TiCu2Zn3 [P4/mmm] was studied in r2SCAN meta-GGA, where its real part ε_1 of the complex permittivity for 633 nm light equals -5.8 and its imaginary relative permittivity (2nk) at 633 nm equals 14. Within r2SCAN meta-GGA, tetragonal LaSc5In4 [P4/mmm, tetragonal] is found to have a real part ε_1 of the complex permittivity for 633 nm light of -0.89 and an imaginary relative permittivity (2nk) at 633 nm of 22. tetragonal SrPtSnSi2 [I4mm, tetragonal] was studied in r2SCAN meta-GGA, where its real part ε_1 of the complex permittivity for 633 nm light equals 1.1 and its imaginary relative permittivity (2nk) at 633 nm equals 15. Ca2Mg4Zn3 [C2/m] was studied in r2SCAN meta-GGA, where its real part ε_1 of the complex permittivity for 633 nm light equals -22 and its imaginary relative permittivity (2nk) at 633 nm equals 19. Within r2SCAN meta-GGA, orthorhombic DyIr2B2 [Fddd, orthorhombic] is found to have a real part ε_1 of the complex permittivity for 633 nm light of 6.7 and an imaginary relative permittivity (2nk) at 633 nm of 9.9. Within r2SCAN meta-GGA, tetragonal Zr6PdZn [I4/mmm, tetragonal] is found to have a real part ε_1 of the complex permittivity for 633 nm light of -9.9 and an imaginary relative permittivity (2nk) at 633 nm of 24. orthorhombic Ti2Zn3Ga [Pmm2, orthorhombic] was studied in r2SCAN meta-GGA, where its real part ε_1 of the complex permittivity for 633 nm light equals 1.3 and its imaginary relative permittivity (2nk) at 633 nm equals 15. ThSi2-type YSi2 was studied in r2SCAN meta-GGA, where its real part ε_1 of the complex permittivity for 633 nm light equals -12 and its imaginary relative permittivity (2nk) at 633 nm equals 21. tetragonal NbPd9Bi2 [P4/mmm, tetragonal] was studied in r2SCAN meta-GGA, where its real part ε_1 of the complex permittivity for 633 nm light equals -4.2 and its imaginary relative permittivity (2nk) at 633 nm equals 36. Within r²SCAN+rVV10, tetragonal La4Cu3Sb8 [P-4m2, tetragonal] is found to have a real part ε_1 of the complex permittivity for 633 nm light of 5.0 and an imaginary relative permittivity (2nk) at 633 nm of 12. Within r2SCAN meta-GGA, Ta5Mn4Pd [P4/mmm] is found to have a real part ε_1 of the complex permittivity for 633 nm light of 12 and an imaginary relative permittivity (2nk) at 633 nm of 29. Within r2SCAN meta-GGA, hexagonal BaIrO3 [P6_3mc, hexagonal] is found to have a real part ε_1 of the complex permittivity for 633 nm light of 3.4 and an imaginary relative permittivity (2nk) at 633 nm of 0.18. Within r2SCAN meta-GGA, monoclinic Au7Al5 [C2/m, monoclinic] is found to have a real part ε_1 of the complex permittivity for 633 nm light of -11 and an imaginary relative permittivity (2nk) at 633 nm of 26. triclinic V2W2Mo5 [P-1, triclinic] was studied in r2SCAN meta-GGA, where its real part ε_1 of the complex permittivity for 633 nm light equals -1.8 and its imaginary relative permittivity (2nk) at 633 nm equals 27. Within r2SCAN meta-GGA, rhombohedral LaNiRhZn [R3m, rhombohedral] is found to have a real part ε_1 of the complex permittivity for 633 nm light of -1.5 and an imaginary relative permittivity (2nk) at 633 nm of 20. Within r2SCAN meta-GGA, cubic NbW [Fd-3m, cubic] is found to have a real part ε_1 of the complex permittivity for 633 nm light of -2.6 and an imaginary relative permittivity (2nk) at 633 nm of 23. trigonal Ir2Ga2Si [P-3m1, trigonal] was studied in r2SCAN meta-GGA, where its real part ε_1 of the complex permittivity for 633 nm light equals 3.3 and its imaginary relative permittivity (2nk) at 633 nm equals 8.0. Within r2SCAN meta-GGA, Ba2Ag4ZnGa3 [P-4m2] is found to have a real part ε_1 of the complex permittivity for 633 nm light of -11 and an imaginary relative permittivity (2nk) at 633 nm of 16. Ti2NbSi [P4/mmm] was studied in r2SCAN meta-GGA, where its real part ε_1 of the complex permittivity for 633 nm light equals -1.4 and its imaginary relative permittivity (2nk) at 633 nm equals 27. tetragonal Ho2Cu2In [P4/mbm, tetragonal] was studied in r2SCAN meta-GGA, where its real part ε_1 of the complex permittivity for 633 nm light equals -2.0 and its imaginary relative permittivity (2nk) at 633 nm equals 16. Within r2SCAN meta-GGA, tetragonal La2NiAl7 [I4_1md, tetragonal] is found to have a real part ε_1 of the complex permittivity for 633 nm light of -2.7 and an imaginary relative permittivity (2nk) at 633 nm of 25. Within r2SCAN meta-GGA, SrAuZn2Ga [Imm2] is found to have a real part ε_1 of the complex permittivity for 633 nm light of -13 and an imaginary relative permittivity (2nk) at 633 nm of 15. Within r2SCAN meta-GGA, tetragonal Sc2Mg2Ru [I4/mmm, tetragonal] is found to have a real part ε_1 of the complex permittivity for 633 nm light of -5.3 and an imaginary relative permittivity (2nk) at 633 nm of 20. Pd6Au5Zn [Cmmm] was studied in r2SCAN meta-GGA, where its real part ε_1 of the complex permittivity for 633 nm light equals -9.8 and its imaginary relative permittivity (2nk) at 633 nm equals 18.